Simulation summary

v2-sregTM run on LaGe in P21/m finished: theoretical electronic band gap = 0.00 eV [measured: LaGe (Pnma): band gap 0 eV (metallic, no gap)]
PBEsol+DMFT run on Ni3V2O8 in Cmce, Fe substituting for Ni (site 2 of 2), 1 in 6 finished: maximum long-time d-shell magnetic moment in the paramagnetic phase = 3.758 Bohr magnetons, largest instantaneous d-electron local moment = 3.793 Bohr magnetons
DFT-r2SCAN run on A15 IrTi₃ in Pm3̄n, point defect Nb_Ti, 1 in every 24 substituted finished: energy of substitution = 0.00 eV
DFT-HSE06 run on Ga₄Zr₈CN₃ in P3̄m1, neutral point defect Cᵢ, 48-atom host supercell finished: mean density of states in a window of roughly ±0.4 eV centred on E_F = 0.317 states/eV per atom